{"compound": "free-standing (0001) La2O3 slab (hexagonal, P-3m1) comprising 6 cation layers", "system": "indexed on a 3.9 × 3.9 × 6.1 Å cell, 2×2 cell, bare, doped with 2 N for O and 1 O vacancy per 53 Å² cell, dopants in the middle layers", "method": "one-shot HSE06 on r2SCAN+rVV10 orbitals and geometries", "remark": "not checked against measurements", "solution energy (taking up NH3 and giving off H2O) [eV per N]": 3.688}
{"compound": "the reaction BH3* → BH2* + H* on Ir(111) precovered with 1.9 acac per nm²", "system": "1.61 nm² cell, acac: acetylacetonate", "method": "RPBE//rev-vdW-DF2", "remark": "any barrier to entering the layer is left out; the saddle is mainly another motion than the bond's breaking; further bonds break past the saddle; the top lies below the separated reactants or products", "energy of the transition state relative to the gas-phase reactant [eV]": -2.04}
{"compound": "amorphous In-Ga-Zn-O (In:Ga:Zn = 2:1:1)", "system": "O atom (bonded to 4 In; 3.39 Å from the defect) at interstitial H (charge -1; as H on metal; nearest metals In at 1.8 Å, In at 2.1 Å, In at 2.8 Å, Ga at 3.1 Å and In at 3.2 Å)", "method": "HSE06 on r2SCAN geometries", "remark": "such values missed their lab check; a learned potential made the glass; usually not the lowest form at this charge", "quadrupole coupling C_Q of ¹⁷O [MHz]": -2.67}
{"compound": "Ga2O3 with an amorphous structure", "system": "O atom (bonded to 3 Ga at 1.83 to 2.04 Å), quenched, defect-free, sample ID 8", "method": "LAK on r2SCAN geometries", "remark": "such values missed their lab check; a learned potential made the glass", "quadrupole coupling C_Q of ¹⁷O [MHz]": 5.05}
{"compound": "unsupported 6-cation-layer (111) slab cleaved from ferroelectric o-Hf0.5Zr0.5O2 (Pca21)", "system": "polar axis c, Hf and Zr in alternate planes, with 1 × (OH⁻ added on the positive face and H⁺ added on the negative face), doped with 2 N for O and 1 O vacancy per 45 Å² cell, dopants in the middle layers", "method": "r2SCAN+rVV10", "remark": "not checked against measurements; sensitive to the arrangement of H; the k-mesh can miss a band edge", "ionisation energy (polarization's positive face) [eV]": 6.58, "ionisation energy (polarization's negative face) [eV]": 5.84, "electron affinity (polarization's positive face) [eV]": 2.66, "electron affinity (polarization's negative face) [eV]": 1.92, "theoretical band gap (counting any surface states) [eV]": 3.92}
{"compound": "hexagonal Ti", "space_group": "P6_3/mmc", "system": "unsupported 0.23-nm-thick nanosheet with (0001) faces, made, 1-atomic-layer slab", "method": "RPBE on rescaled r2SCAN geometries", "remark": "this method missed its lab check on elements' work functions", "work function [eV]": 3.97}
{"compound": "α-cristobalite SiO2(101) with 4.9 single silanols per nm²", "system": "C atom (in C6H17N3Zr; bonded to 2 H, N and Zr) of the adsorbed product of the step O-Zr(NMe2)3* + O → O-Zr(NMe2)2(NMeCH2)* + OH (earlier: Zr(NMe2)4 binds at O-H and loses NMe2 as HNMe2), coverage 0.61 per nm²", "method": "HSE06 ΔSCF on r2SCAN+rVV10 geometries", "remark": "its lab check passed, but had no case like this; the product may have lower forms; less sure, as electrons probably drifted into a level that the hole pulls down", "core-level C 1s binding energy (from the vacuum level of the adsorbate-free surface, calibrated to one measured line) [eV]": 289.83}
{"compound": "hexagonal MoP", "space_group": "P-6m2", "system": "free-standing [0001] nanowire (d = 2.05 nm), 73-atom Mo37P36 repeat unit, axial transport at 300 K", "method": "r2SCAN meta-GGA", "remark": "not checked against measurements; magnetic here, unlike the bulk, perhaps spuriously; functionals differ widely on its moments; its moments gain little, and may vanish with more k-points", "ballistic conductance [G₀]": 18.1, "ballistic conductance per cross-sectional area [×10¹⁵ S/m²]": 0.424, "ratio to the bulk's ballistic conductance per area": 0.578, "ratio to the bulk's conductivity (at the same constant relaxation time)": 0.280, "share of the ballistic conductance in the majority spin channel [%]": 51}
{"compound": "amorphous ternary oxide containing indium and zinc in a mole ratio of 1 to 3", "system": "Zn atom (neighbours O at 1.90, 2.01 and 2.05 Å; H at 1.62 Å; nearest metal Zn at 2.97 Å; 1.62 Å from the defect) at an O vacancy holding one H (charge -1; as H on metal; the missing O was bonded to 2 In and 1 Zn; nearest metals Zn at 1.9 Å, In at 2.1 Å, In at 2.2 Å, Zn at 2.6 Å and Zn at 2.9 Å)", "method": "LAK ΔSCF on r2SCAN geometries", "remark": "not checked against measurements; a learned potential made the glass; it may ionize in a larger cell; metals trap two of the electrons, and in HSE06 such forms are almost never as stable as charge +1; without the cell's charged background, about 0.2 eV higher per unit of positive charge", "core-level Zn 2p binding-energy shift (relative to its element's mean in the defect-free film) [eV]": -0.12}
{"compound": "elementary step WOCl4* → WOCl3* + Cl* on the Si termination of tetragonal WSi2(112) at 5.6 nm⁻² I precoverage", "system": "1.24 nm² of surface per periodic cell", "method": "harmonic transition-state theory on optB88-vdW//rev-vdW-DF2", "remark": "the same calculation in rev-vdW-DF2 missed its lab check on clean surfaces' barriers; the layer has a lower arrangement that the search missed; the barrier may be too high, as the path starts above the reactants' lowest state; the saddle has no imaginary mode on a rigid slab; the surface itself rearranges; the layer rearranges into a higher form than its reference, and a lower one may exist; may include a further rebuilding of the surface; any barrier to entering the layer is left out; may be too fast, as any rise to the separated fragments isn't counted", "log10 of the reaction probability per collision from the gas (300 °C, if the layer doesn't block it)": -5.6}
{"compound": "AlH2F/Ni2Al3(10-11) (Al-terminated)", "method": "rev-vdW-DF2", "remark": "this method missed its lab check on binding energies", "harmonic free energy of adsorption at 10 Pa (200 °C) [eV]": -1.00, "harmonic free energy of adsorption at 10 Pa (300 °C) [eV]": -0.74, "harmonic free energy of adsorption at 10 Pa (400 °C) [eV]": -0.49}
{"compound": "lone aluminum adatom at an A step on Al(111) whose edge has bismuth in every second site", "method": "r2SCAN+rVV10", "remark": "this method missed its lab check on barriers; the adatom is metastable, as it's lower once it enters or rearranges the surface; the added element's arrangement is assumed", "hopping barrier on the upper terrace [eV]": 0.054, "hopping barrier along the step's foot [eV]": 0.228, "barrier for descending the step by a hop, from its upper edge [eV]": 0.594, "Ehrlich-Schwoebel barrier by a hop (descent saddle less terrace saddle) [eV]": 0.667, "barrier for descending the step by exchange, from its upper edge [eV]": 0.018, "Ehrlich-Schwoebel barrier by exchange (descent saddle less terrace saddle) [eV]": 0.091}
{"compound": "low-density non-crystalline InGaZnO4 (mass density 5.53 g/cm³)", "system": "mean spectrum of 8 random O atoms, pristine, quenched model 6, 1 eV broadening, energies calibrated against the measured ZnO peak", "method": "LAK with a full core hole on r2SCAN geometries", "remark": "not checked against measurements; a learned potential made the glass", "peak cross-section of the O K-edge absorption (the only peak) [Mb]": 0.96}
{"compound": "wurtzite Zn0.67Mg0.33O doped with Si (2.08% of cation sites), charge-compensated by cation vacancies (2.08% of cation sites)", "system": "zero pressure, single Zn30Mg16SiO48 SQS realization, lowest switching path found with all atoms free to move independently, 48 f.u.", "method": "r2SCAN+rVV10", "remark": "not checked against measurements", "switching barrier [meV per formula unit]": 36.8}
{"compound": "orthorhombic Pd2In", "space_group": "Pnma", "method": "RPBE + Boltzmann transport", "remark": "the same calculation in r2SCAN missed its lab check", "phonon-limited resistivity at 295 K (along a) [μΩ cm]": 28.7, "phonon-limited resistivity at 295 K (along b) [μΩ cm]": 11.7, "phonon-limited resistivity at 295 K (along c) [μΩ cm]": 8.38, "phonon-limited resistivity at 295 K (averaged over directions) [μΩ cm]": 12.5}
{"compound": "a shorted capacitor of polar (Pca21) HfO2 (001) between W(110) electrodes", "system": "8 cation planes thick, bcc W strained to fit the film, abrupt single-domain model, polarization counted from cubic fluorite, polarized from bottom to top, with one O moved from the film's outermost layer into the electrode at the bottom interface, one per 79 Å², neutral cell, planes counted from the interface that the polarization points away from", "method": "r2SCAN+rVV10", "remark": "not checked against measurements", "defect-induced band shift relative to the Fermi level in cation plane 7 [eV]": -0.04, "defect-induced band shift relative to the Fermi level in cation plane 8 [eV]": 0.01}